Simulation summary

Ta3Ru4Cu intermetallic in Pmmm, No. 47, +3% uniaxial strain along [001] by DFT-HSE06 => frequency of the lowest Γ-point optical mode (negative values denote imaginary frequencies) 85.53 cm^-1
MgSiO3 in C2/m, No. 12 by DFT (LDA) => computed lowest direct bandgap 4.986 eV; vs measured: MgSiO3 (enstatite, Pbca): band gap 8.8 eV (300 K, normal-incidence specular reflectance)
Rh3CuAl4 intermetallic in P4/mmm, No. 123 by r2SCAN+SOC => DOS within ~0.2 eV of E_F 0.213 states/eV per atom
ordered In0.25Ga0.25Al0.5P0.5Sb0.5 in P2, No. 3 by PET-MAD-S 1.6 (machine-learned potential) => isotropic shear modulus μ (Hill approximation) 31.41 GPa, VRH Young's modulus 80.17 GPa, highest zone-center phonon frequency of the computed cell 374.6 cm^-1, formation energy referenced to the P2221 phases of InAlPSb and GaAlPSb 7.154 meV/atom, Poisson's ratio from the Hill-averaged bulk and shear moduli 0.276, empirically predicted hardness H_V 4.743 GPa
rock-salt CdS in Fm-3m, No. 225, +1.5% uniaxial strain along [001] by DFT-PBEsol => frequency of the lowest Γ-point optical mode (negative values denote imaginary frequencies) 108.1 cm^-1
PbSiCSn in P3m1, No. 156 by DFT-HSE06 => formation energy from the elements 0.7 eV atom⁻¹
AgAl3As2Te2 in P-4m2 by PET-OMAD-S (machine-learned potential) => formation energy from the elements -0.3 eV atom⁻¹
BaCaGeS4 in P21/m, No. 11 by rev-vdW-DF2 => mean atomic volume 25 Å³ per atom
NaAlSiO4 in I-4, No. 82 by vdW-DF-cx => conduction-band effective mass 0.47 mₑ
Cu5In in P-6m2 by DFT-r2SCAN => formation energy from the elements 0.2 eV atom⁻¹
Sn4S6TeSe in Cm by DFT (LDA) => mean atomic volume 24 Å³ per atom
Fe6Co4NiPd intermetallic in C2/m, No. 12 by DFT-r2SCAN (remark: doubtful: it relaxed to a cell whose proportions differ from the given one's by over 8%; without LO-TO splitting) => ω_max(Γ) 320 cm^-1
vanadium copper selenide VCuSe2 in P63mc, No. 186 by DFT-PBEsol => isotropic shear modulus μ (Hill approximation) 49.94 GPa, VRH Young's modulus 129.5 GPa, stiffness matrix element C11 150.2 GPa, stiffness matrix element C12 52.60 GPa, stiffness matrix element C13 88.16 GPa, stiffness matrix element C33 246.8 GPa
YMoO3 in Pnma, +2.4% uniaxial strain along [001], other dimensions held by DFT-HSE06 (remark: not the ground state) => net magnetization 0.6 μB per atom
Zn4SeTe3 in Amm2 by DFT-r2SCAN (remark: without LO-TO splitting) => ω_max(Γ) 193 cm^-1
cesium thallium gallium selenide Cs2TlGaSe6 in Cm, No. 8 by DFT-PBEsol => volumetric mass density 5.222 g/cm3, ⟨d_NN⟩ 2.747 Å, lattice constant a 12.01 Å, cell length b 7.557 Å, unit-cell parameter c 7.205 Å, angle between the a and c axes of the conventional cell 99.53 degrees